First-principles data

Compound  Case  Theory  Remark  Result
wurtzite AlN with 25% Sc on the cation sublattice  fully relaxed Al₃₆Sc₁₂N₄₈ supercell, one special quasi-random structure  r²SCAN+rVV10  -  cell volume per cation 22.44 Å³; c-to-a ratio 1.552; average internal parameter u 0.3910
antipolar Pbca phase of Hf₀.₅Zr₀.₅O₂ with 6.25% cation-site Ta and 3.12% anion-site N substitution  fully relaxed Hf₁₅Zr₁₅Ta₂O₆₂N₂ supercell, one special quasi-random structure  r²SCAN+rVV10  -  cell volume per cation 33.14 Å³
antipolar Pbca phase of HfO₂ with 3.12% of anion sites occupied by N and 1.56% of O sites left vacant for charge compensation  supercell of Hf₃₂O₆₁N₂, σ_ij = 0 for all components  r²SCAN+rVV10  -  cell volume per cation 33.02 Å³
Sb-substituted Pbca ZrO₂ (antipolar orthorhombic), Sb/(all cations) = 18.8%, compensating O vacancy site fraction = 4.69%  fully relaxed Zr₂₆Sb₆O₆₁ supercell, one special quasi-random structure  r²SCAN+rVV10  a more distorted form of the stress-free antipolar phase is lower  cell volume per cation 34.58 Å³
GaN in the wurtzite structure  (0001) layer under equibiaxial strain of -2%, domain-wall-free polarity inversion through the h-BN-like layered structure  r²SCAN+rVV10  -  volume per cation at the transition state 22.19 Å³; c/a at the transition state 1.698; computed electronic band gap (at the transition state) 2.89 eV
La-substituted polar orthorhombic ZrO₂ with La on 12.5% of cation sites and 3.12% of the O sites vacant to compensate it  fully relaxed Zr₂₈La₄O₆₂ supercell, one special quasi-random structure  r²SCAN+rVV10  the polar phase is strongly distorted  cell volume per cation 35.21 Å³; avg. polar displacement of anions vs. ideal fluorite lattice sites 0.178 Å
polar orthorhombic (Pca21) ZrO2 with Ti on 9.38% of the cation sites  stress-free, one quasi-random Zr29Ti3O64 cell, uniform polarization reversal with the polar and spacer layers swapping roles  r²SCAN+rVV10  the band's highest image may be no saddle; another path to the same state is lower  volume per cation at the transition state 35.97 Å³; computed electronic band gap (at the transition state) 3.93 eV
cation–anion codoped Pca2₁ ZrO₂ (Gd on 3.12% of cation sites, F on 1.56% of anion sites)  zero stress, one Zr₃₁GdO₆₃F SQS supercell, coherent switching path through the t-phase  r²SCAN+rVV10  4f levels left out  volume per cation at the transition state 34.22 Å³; computed electronic band gap (at the transition state) 4.67 eV
Mg/Ta co-substituted wurtzite AlN with cation-site fractions of 25% Mg and 12.5% Ta  (0001) film, 0% epitaxial strain, one Al₃₀Mg₁₂Ta₆N₄₈ SQS supercell  r²SCAN+rVV10  -  cell volume per cation 22.64 Å³; c-to-a ratio 1.570; average internal parameter u 0.3865; σ_∥ (mean in-plane stress, tensile positive) 0.0 GPa
wurtzite AlN with Gd on 33.3% of the cation sites  (0001) film at +3% biaxial strain, one quasi-random Al32Gd16N48 cell  r²SCAN+rVV10  -  cell volume per cation 26.20 Å³; c-to-a ratio 1.473; average internal parameter u 0.4031; σ_∥ (mean in-plane stress, tensile positive) 7.1 GPa
polar orthorhombic (Pca21) ZrO2 with Y on 3.12% of the cation sites and Ta on 3.12% of the cation sites  stress-free, one quasi-random Zr30YTaO64 cell, uniform polarization reversal with oxygen crossing the cation planes, through Pbcm  r²SCAN+rVV10  -  volume per cation at the transition state 33.11 Å³; computed electronic band gap (at the transition state) 4.25 eV
wurtzite GaN with 33.3% Y on the cation sublattice  (0001) film, +2% epitaxial strain, one Ga₃₂Y₁₆N₄₈ SQS supercell  r²SCAN+rVV10  -  cell volume per cation 26.96 Å³; c-to-a ratio 1.496; average internal parameter u 0.4003; σ_∥ (mean in-plane stress, tensile positive) 4.6 GPa
Ce:ZrO₂ in the antipolar Pbca phase, 6.25 cation% Ce  on a (001) polar-phase template at -3% epitaxial strain, in its own energetically favored orientation, one Zr₃₀Ce₂O₆₄ quasirandom configuration  r²SCAN+rVV10  -  cell volume per cation 33.71 Å³; σ_∥ (mean in-plane stress, tensile positive) -3.6 GPa
monoclinic (P21/c) Hf0.5Zr0.5O2 with Y on 6.25% of the cation sites and compensating vacancies on 1.56% of the O sites  clamped to the polar phase's (001) plane at -2% biaxial strain, in its own lowest orientation, one quasi-random Hf15Zr15Y2O63 cell  r²SCAN+rVV10  -  cell volume per cation 34.06 Å³; σ_∥ (mean in-plane stress, tensile positive) -9.9 GPa
Be-substituted Pbca Hf₀.₅Zr₀.₅O₂ (antipolar orthorhombic), Be/(all cations) = 6.25%, compensating O vacancy site fraction = 3.12%  fully relaxed Hf₁₅Zr₁₅Be₂O₆₂ supercell, one special quasi-random structure  r²SCAN+rVV10  -  cell volume per cation 33.25 Å³
B1-phase GaN with Er occupying 33.3% of cation sites  fully relaxed Ga₃₂Er₁₆N₄₈ supercell, one special quasi-random structure  r²SCAN+rVV10  -  cell volume per cation 23.03 Å³